First-principles data

1. freestanding (111)-oriented ZrO2 thin film 5 cation layers thick, cut from the ferroelectric orthorhombic Pca2_1 phase, polar axis: c, adsorbate: O as peroxide, atoms added per face per cell: 4, cell area: 46 Å²: r2SCAN+rVV10 (remark: not checked against measurements) Δd_1,2/d_bulk (cation layers counted from the positive-polarization face) 2.0 %, Δd_2,3/d_bulk (cation layers counted from the positive-polarization face) 0.4 %